Calculations on CS2 in P4_2/mnm, No. 136 (+0.75% (001) biaxial strain) with r2SCAN+D3(BJ) (remark: doubtful) yield a conduction-band effective mass of 1.49 m0.
Calculations on Ag5FCl4 in I4/mmm (-1.2% biaxial strain in the (001) plane) with DFT (r2SCAN) yield an ε_⊥ (normal to the (001) plane) of 1.181 %.
Calculations on S2Se4SnZn5 in C2/m, No. 12 with hybrid DFT (HSE06) yield a computed minimum vertical band gap of 1.320 eV.
Calculations on I4NbZn in C2/m, No. 12 with BEEF-vdW yield an electronic density of states near the Fermi level (within about 0.2 eV) of 0.766 states/eV per atom.
Calculations on CNSi2V4 in P-3m1, No. 164 with MACE-MPA-0 (machine-learned potential) yield a heat of formation of -0.65 eV atom⁻¹.
Calculations on ordered Ba0.25Sr0.75O2 in Fmmm, No. 69 (-3% [001] uniaxial strain, lateral dimensions fixed) with GW (G0W0@r2SCAN) yield a computed minimum vertical band gap of 5.067 eV.
With r2SCAN+rVV10, we obtain for Al3Ni4W in I4/mmm, No. 139 an electronic density of states near the Fermi level (within about 0.2 eV) of 0.499 states/eV per atom.
Calculations on ScMn2B6 in Immm with LAK yield a magnetization M of 0.42 Bohr magnetons per atom.
With vdW-DF-cx, we obtain for fcc Cu an electronic density of states near the Fermi level (within about 0.2 eV) of 0.288 states/eV per atom, a Fermi velocity averaged over the Fermi surface of 11.30 10⁵ m/s, a G_VRH of 66.27 GPa, a Hill-averaged Young's modulus of 176.3 GPa, an elastic modulus C11 of 217.7 GPa and an elastic modulus C12 of 150.9 GPa. As measured, it has a shear modulus of 46 GPa (298 K, annealed), a Young's modulus of 125 GPa (annealed), a C11 of 170.2 GPa (single crystal) and a C12 of 119.9 GPa (single crystal, 298 K).
With PET-OMAD-S (machine-learned potential), we obtain for CMgMoNb in P-3m1, No. 164 a G_VRH of 78.50 GPa, a Hill-averaged Young's modulus of 194.3 GPa, an elastic modulus C11 of 252.9 GPa, an elastic modulus C12 of 78.48 GPa, an elastic modulus C13 of 66.24 GPa and an elastic modulus C33 of 194.8 GPa.
With SCAN, we obtain for Ag2InNi3 in C2, No. 5 (at p = 20 GPa) a computed band-gap energy of 0.00 eV.
With DFT-PBEsol, we obtain for RbGaBr6 in P1 a G_VRH of 2.43 GPa, a Hill-averaged Young's modulus of 6.36 GPa, a Poisson's ratio (Voigt–Reuss–Hill average) of 0.310, a polycrystalline longitudinal elastic wave velocity v_l of 1.592 km s⁻¹ and a transverse sound velocity v_t of the polycrystalline aggregate of 0.835 km s⁻¹.
Calculations on FeCoPCl in Pmm2 with r2SCAN+rVV10 yield an electronic density of states near the Fermi level (within about 0.2 eV) of 0.616 states/eV per atom and a Fermi velocity averaged over the Fermi surface of 2.449 10⁵ m/s.
Calculations on C14H4Se12 in P-1, No. 2 with HSEsol+SOC yield a conduction-band effective mass of 2.24 m0.
Calculations on PtCoPb2O6 in R-3 with DFT-PBEsol (remark: doubtful) yield a heat of formation of -0.88 eV atom⁻¹.
With MACE-MPA-0 (machine-learned potential), we obtain for W3Co3Al2 in R32 an elastic modulus C44 of 48.25 GPa, a Poisson's ratio (Voigt–Reuss–Hill average) of 0.443, a polycrystalline longitudinal elastic wave velocity v_l of 4.726 km s⁻¹, a transverse sound velocity v_t of the polycrystalline aggregate of 1.512 km s⁻¹ and an elastic-constant Debye temperature T_D of 215.4 K.
Calculations on AlKO2 in P6_3/mmc, No. 194 with rev-vdW-DF2 yield a computed band-gap energy of 4.55 eV.
Calculations on ordered Cs2AgAs0.5Sb0.5 in Amm2, No. 38 with hybrid DFT (HSE06) yield a computed minimum vertical band gap of 1.658 eV.
Calculations on alpha-Cl6W (+2.25% shear deformation between [1-100] and [11-20]) with HSE06+D3 (remark: doubtful) yield a conduction-band effective mass of 1.35 m0.
Calculations on BaFe4O7 in P6_3/m, No. 176 (+2.25% [1-100] uniaxial strain, lateral dimensions fixed) with HSE12 (remark: not the ground state) yield a magnetization M of 1.67 Bohr magnetons per atom.
With DFT (r2SCAN), we obtain for ordered Sr0.5Ca1.5IrAgN in Pmna, No. 53 a heat of formation of -0.62 eV atom⁻¹.
With hybrid DFT (HSE06), we obtain for AlInB8P6Sb4 in Pm (+1% uniaxial strain along [010]) a computed minimum vertical band gap of 0.960 eV, a ΔE vs. the undeformed cell of 1.054 meV/atom and a uniaxial tensile stress (negative in compression) of 2.112 GPa.
With optPBE-vdW, we obtain for SrCa2Te3 in C2/c a volume of 34.6 Å³ per atom.
Calculations on CFe2Ge2LaY in Cm, No. 8 (+1% [100] uniaxial strain) with DFT-PBEsol yield an electronic density of states near the Fermi level (within about 0.2 eV) of 0.541 states/eV per atom, a ΔE vs. the undeformed cell of 1.040 meV/atom and a uniaxial tensile stress (negative in compression) of 2.090 GPa.